DFT results

Compound; Space group; System; Theory; Remark; Electron work function [eV]
inverse Heusler CoFe2Si (110) surface; F-43m; 3.9 Å film; PBEsol+SOC; -; 4.91
La2O (110) surface; P4/mmm; 5.1 Å film; GGA-PBEsol; -; 2.33
NbRh5Zr6 (001) surface; Immm; 20.6 Å film; r²SCAN; -; 4.03
BaIr8P4 (110) surface; I4/m; 22.0 Å film; HSEsol; -; 5.29
IrPdSi2; P21/m; (001) surface, 12.1 Å film; optB88-vdW; -; 4.62
Pd2Ta (100) surface; Immm; 7.1 Å film; GGA-PBEsol; -; 4.54
La5PSe4 (110) surface; I4/mmm; 9.0 Å film; HISS; -; 2.33
Mg5VO6; C2/m; (010) surface, 9.0 Å film; HSEsol; doubtful: the k-mesh, or the interpolation on it, may be too coarse; 2.97
Pd2Si2Y; -; (100) thin film, about 8 Å thick, with Au for the outermost Pd; v2-sregTM; -; 4.46
NbTi2C3; P-3m1; (10-10) surface, 13.3 Å film; r2SCAN+SOC; -; 4.04
Al3V2 (001) surface; P4132; 10.0 Å film; GGA-PBEsol; -; 4.24
InIrY2 (110) surface; P4/mmm; 4.9 Å film; HISS; -; 3.37